Crystal  Symmetry  System  Theory  Result
chalcopyrite InLiSe₂  -  (211) facet  r2SCAN+rVV10  surface energy σ 0.7 J m⁻²
Sr2AsI  R-3m  -  r2SCAN+rVV10  magnetic moment 0.0 μ_B/atom